{"compound": "gas-phase dissociative ionization e⁻ + MeNHNH2 → NH2NHCH2 + H⁺ + 2 e⁻", "system": "parent molecule: methylhydrazine", "method": "PBE0-D3(BJ)//ωB97X-D3(BJ)", "thermochemical threshold at 0 K [eV]": 17.39}
{"compound": "InP (indium monophosphide)", "system": "Si on the In site, charge +1, atom: In with 4 P at 2.55 to 2.63 Å, 4.1 Å from the defect", "method": "DFT-r2SCAN", "net Bader charge on In in the ground state [e]": 0.83, "defect-induced change in the Bader charge on indium [e]": 0.01}